First-principles data

formula & system & functional & remark & mean initial-state Ge 2p binding-energy shift (relative to the mean line inside the Si0.75Ge0.25) [eV] & lowest initial-state Ge 2p binding-energy shift (relative to the mean line inside the Si0.75Ge0.25) [eV] & highest initial-state Ge 2p binding-energy shift (relative to the mean line inside the Si0.75Ge0.25) [eV] \\
\hline
SiO₂ on strain-free, (001)-oriented Si₀.₇₅Ge₀.₂₅ & model's 2 Ge atoms bonded to three Si and one H in the Si0.75Ge0.25 in a stack & PBEsol on HSE06 geometries & atoms' shifts narrowly missed their lab check; one small model of the interface; the alloy is an ordered stand-in & -0.10 & -0.12 & -0.08 \\